Computed values

Within HSE06 on r²SCAN geometries, the (111) ISF in zb-ZnSe₀.₇₅S₀.₂₅ (random alloy) (no segregation) (remark: the same calculation in r2SCAN missed its lab check) is found to have a fault energy of 11.0 mJ/m².
In(NMe2)3 adsorbed on hydroxylated α-Al2O3(0001), with 15.3 bridging OH per nm² (intact molecule, surface coverage 0.73 nm^-2) was studied in ωB97M-V//r²SCAN+rVV10 (remark: not checked against measurements; counts from the monomer, though the vapour can be largely dimers), where its binding energy to the surface (negative if bound) equals -2.29 eV.
Within r²SCAN on HSE06 geometries, the C_{O}-Fᵢ associate in m-HfO₂ (charge 0, spin 1/2, on the O site with 3 Hf at a mean 2.08 Å, about C1 symmetry, nucleus: O with 3 Hf at 2.02 to 2.11 Å, 2.69 Å from the atom with the most spin) (remark: a lower, rearranged state exists) is found to have a C_Q(¹⁷O) of 1.17 MHz and a net spin within the atom's Voronoi cell of 0.018 electrons.
Pt2B (space group P63/mmc) (r2SCAN structure) was studied in HSE06 (remark: the lattice has imaginary phonons at 295 K in one or more functionals), where its ρ₀λ product along a (constant mean free path approximation) equals 8.37 ×10⁻¹⁶ Ω m², its ρ₀λ product along c (constant mean free path approximation) equals 9.93 ×10⁻¹⁶ Ω m² and its ρλ product (constant mean free path, from the direction-averaged conductivity) equals 8.83 ×10⁻¹⁶ Ω m².
Within rev-vdW-DF2, the reaction TaCp(NH)(CO)* → TaCp(CO)* + NH* on N-terminated ε-TaN(10-11) (remark: the saddle has no imaginary mode on a rigid slab; the barrier may be too low, as DFT didn't follow the whole path) is found to have a tantalum-nitrogen distance in the activated complex (bond being broken) of 2.64 Å, a net adsorbate charge at the transition state from Bader analysis of -1.11 e and a ZPVE correction to the forward barrier height of -0.03 eV.
a 2-atom Pt cluster on W(110) (unreacted with the surface) was studied in r²SCAN+rVV10 (remark: this method missed its lab check), where its energy of the heaped or upright form less the flat-lying form equals 4.00 eV.
the gas-phase reaction NiMe2(cod) → NiMe(cod) + Me (cod: 1,5-cyclooctadiene) was studied in a collision-limit estimate on r²SCAN-D4//PBE0-D3(BJ) (remark: not checked against measurements), where its log10 of the upper limit to the high-pressure-limit rate constant (s⁻¹) at 200 °C equals -2.3, its log10 of the upper limit to the high-pressure-limit rate constant (s⁻¹) at 300 °C equals 1.4 and its log10 of the upper limit to the high-pressure-limit rate constant (s⁻¹) at 400 °C equals 4.1.
the elementary step Al(C₂H₅)₂Cl* → Al(C₂H₅)Cl* + C₂H₅* on NiAl(110) with mixed Al/Ni termination was studied in harmonic transition-state theory on r²SCAN+rVV10//rev-vdW-DF2 (remark: the same calculation in rev-vdW-DF2 missed its lab check on barriers), where its 200 °C forward rate constant, log10(k/s⁻¹) equals 9.6, its 300 °C forward rate constant, log10(k/s⁻¹) equals 10.0, its 400 °C forward rate constant, log10(k/s⁻¹) equals 10.3, its log10(k_rev/s⁻¹) at 300 °C, per site at unit coverages equals 10.1 and its log10 of the reactive sticking coefficient at 300 °C equals 0.0.
Within HSE06 + transition-state theory with a kT/h prefactor, a near-interface C dangling bond with three Si neighbours in SiO₂ on the polar 4H-SiC surfaces (0.8 Å into the 4H-SiC from interface 2, the C face, (000-1), of 4H-SiC against SiO2, total charge 0, reaction: C-H + HCl → C-Cl + H2) (remark: one path at one site in one model; not checked against measurements) is found to have a log10 of the forward rate constant (s⁻¹) from the ZPE-corrected barrier at 125 °C of -67.7, a log10 of the forward rate constant (s⁻¹) from the ZPE-corrected barrier at 400 °C of -34.5, a decadic logarithm of the ZPVE-corrected rate constant of the reverse reaction in s⁻¹ at 125 °C of -38.0 and a decadic logarithm of the ZPVE-corrected rate constant of the reverse reaction in s⁻¹ at 400 °C of -17.0.
Within ωB97M-V/SMD//B3LYP-D4, the second transition state in the aqueous cleavage of the Si-O bond of SiF3-OSi(OH)3 (a cluster model of SiO2) by OH⁻ (3 further explicit waters, etchant at 1 mol/L, associative path; at this point: Si-O forms) is found to have a Wiberg index of the scissile Si–O bond to the leaving group of 0.61, an intrinsic atomic orbital partial charge on the central silicon atom of 1.99 e, an intrinsic atomic orbital (IAO) charge of the departing oxygen of -1.04 e and a Wiberg bond order of the Si–O bond being formed of 0.09.
Randomly placed Cl atoms on N sites in W2N (space group I41/amd) (6.2 per 100 lattice sites, or 19% of the N sites) was studied in r²SCAN on PBEsol geometries (remark: the lattice partly rebuilt itself on relaxing; a cell changed shape, which a film might not allow; not fully relaxed), where its density of states at the Fermi level equals 0.46 states/(eV atom).
Within r²SCAN-D4//ωB97X-D3(BJ), the gas-phase dissociative ionization e⁻ + Si(SiMe3)Cl3 → Si(SiMe3)Cl2⁺ + Cl + 2 e⁻ (remark: not checked against measurements) is found to have an E_th (thermochemical, 0 K) of 11.34 eV.